Formula; Symmetry; System; Functional; Remark; Planar fault energy [mJ/m²]
InSb; F-43m, No. 216; shifted (110) antiphase boundary, translated along the interface relative to the ideal geometry; HSE06 on r²SCAN geometries; "not checked against measurements; the cell has little or no gap"; 410
BAs; F-43m; intrinsic stacking fault on (111), under 2% tensile biaxial strain in the plane; PBEsol on r²SCAN geometries; not checked against measurements; 73.7
Zn; P6_3/mmc, No. 194; (0001) I2 intrinsic stacking fault; PBEsol on r²SCAN geometries; not checked against measurements; 139
InAs; F-43m, No. 216; (111) CTB, rotation-type twin, biaxially compressed by 2% in the fault plane; HSE06 on r²SCAN geometries; not checked against measurements; 10.0